Relaxed structures from a DFT study of Al(C2H5)3 adsorbed on Al-terminated Al3Ta(110) precovered with 8.6 CH3O per nm²

They can include metastable forms and reference structures, such as a clean host or a free molecule. Learned potentials proposed many of the starting structures, and made any amorphous part.

A slab (Al67C18H51O12Ta18), relaxed in rev-vdW-DF2 with the first 48 atoms held:
166
Lattice="10.8783 0 0 -2.7196 12.8247 0 0 0 32.5" pbc="T T F"
Al 1.36 2.138 6
Al 4.079 2.138 6
Al 6.799 2.138 6
Al 9.518 2.138 6
Al -1.36 6.412 6
Al 1.36 6.412 6
Al 4.079 6.412 6
Al 6.799 6.412 6
Al -1.36 10.687 6
Al 1.36 10.687 6
Al 4.079 10.687 6
Al 6.799 10.687 6
Al 0 0 7.36
Ta 2.72 0 7.36
Al 5.439 0 7.36
Ta 8.159 0 7.36
Ta 0 4.275 7.36
Al 2.72 4.275 7.36
Ta 5.439 4.275 7.36
Al 8.159 4.275 7.36
Al 0 8.55 7.36
Ta 2.72 8.55 7.36
Al 5.439 8.55 7.36
Ta 8.159 8.55 7.36
Al 1.36 2.138 8.72
Al 4.079 2.138 8.72
Al 6.799 2.138 8.72
Al 9.518 2.138 8.72
Al -1.36 6.412 8.72
Al 1.36 6.412 8.72
Al 4.079 6.412 8.72
Al 6.799 6.412 8.72
Al -1.36 10.687 8.72
Al 1.36 10.687 8.72
Al 4.079 10.687 8.72
Al 6.799 10.687 8.72
Ta 0 0 10.079
Al 2.72 0 10.079
Ta 5.439 0 10.079
Al 8.159 0 10.079
Al 0 4.275 10.079
Ta 2.72 4.275 10.079
Al 5.439 4.275 10.079
Ta 8.159 4.275 10.079
Ta 0 8.55 10.079
Al 2.72 8.55 10.079
Ta 5.439 8.55 10.079
Al 8.159 8.55 10.079
Al 1.361 2.144 11.423
Al 4.088 2.134 11.436
Al 9.507 2.153 11.438
Al 1.355 10.692 11.406
Al 4.081 10.687 11.428
Al 6.808 10.695 11.399
Al 6.797 2.141 11.451
Al 1.364 6.4 11.484
Al 4.073 6.407 11.477
Al 6.812 6.41 11.485
Al 9.511 6.396 11.464
Al -1.387 10.692 11.503
Ta 2.729 0.01 12.65
Ta 8.16 0.028 12.708
Ta -0.023 4.279 12.736
Ta 5.44 4.29 12.723
Al 0.005 0.097 12.82
Al 8.143 4.27 12.816
Ta 2.72 8.522 12.804
Ta 8.152 8.537 12.83
Al 2.713 4.179 12.891
Al 0.033 8.675 12.901
Al 5.441 0.026 12.955
Al 5.41 8.576 13.008
Al 6.804 10.888 14.011
Al 1.452 10.739 14.098
Al 4.112 10.738 14.067
Al 1.352 2.09 14.213
Al 4.09 2.097 14.204
Al 9.52 2.149 14.227
Al 6.781 2.174 14.227
Al 4.052 6.31 14.267
Al 1.311 6.374 14.276
Al -1.192 11.122 14.333
O -1.531 7.584 14.433
O 6.66 7.679 14.492
Al 6.574 5.718 14.703
Al 9.664 5.709 14.675
O 8.139 11.148 15.437
O 5.43 1.857 15.537
O 2.724 2.049 15.539
O 2.683 6.003 15.489
O 0.001 1.805 15.555
O 8.151 2.264 15.569
O 0.247 10.774 15.584
C -1.431 8.271 15.691
H 8.89 9.206 15.651
H 6.898 9.335 15.746
O 8.12 5.554 15.757
C 6.453 8.338 15.763
O 0.104 6.114 15.911
H -0.377 8.478 15.9
H 1.781 4.227 16.035
O 5.269 5.964 15.967
H 5.377 8.439 15.972
H 3.558 4.237 16.097
H 3.648 0.35 16.321
H 7.301 0.472 16.287
C 2.658 4.822 16.298
H 1.868 0.346 16.379
H 9.062 0.599 16.449
C 2.761 0.976 16.486
C 8.126 1.166 16.511
H -0.179 3.654 16.513
H 9.021 7.652 16.49
H 6.944 7.765 16.558
C 0.011 2.593 16.75
C 7.939 11.368 16.837
C 5.416 2.353 16.876
H 6.264 3.031 17.039
C 0.584 10.603 16.957
H 4.486 2.897 17.082
C 8.128 5.108 17.118
H 1.633 10.91 17.114
H 6.869 11.254 17.072
H -2.623 12.385 17.122
H 0.988 2.519 17.247
H 8.863 4.304 17.251
C 5.026 6.244 17.337
C 0.352 6.422 17.276
H 0.488 9.549 17.277
H 10.116 2.233 17.444
H 7.139 4.722 17.39
H 2.619 5.094 17.362
H 4.133 6.885 17.432
H 1.304 6.971 17.362
H 8.51 10.629 17.426
H 2.793 1.387 17.512
H 8.001 1.571 17.528
H 5.495 1.511 17.586
H -0.067 11.223 17.594
H -0.444 7.046 17.716
H 8.375 5.947 17.793
H 5.872 6.762 17.82
H 4.845 5.307 17.892
H 0.423 5.494 17.871
H 4.397 11.095 18.329
H 5.677 12.126 18.995
C 4.719 11.636 19.236
H 1.574 10.996 19.43
H 3.981 12.438 19.401
H 0.316 8.83 19.989
H 5.542 9.878 20.233
H -0.726 10.249 20.192
C 4.831 10.697 20.449
C 1.425 10.665 20.473
C 0.187 9.758 20.57
H 1.238 11.609 21.024
Al 3.139 9.922 21.119
H 5.297 11.237 21.297
H -0.015 9.456 21.61
H 2.625 7.582 21.968
H 5.187 7.661 22.097
C 3.158 8.439 22.424
C 4.54 7.989 22.927
H 2.517 8.721 23.283
H 5.073 8.809 23.433
H 4.48 7.152 23.641
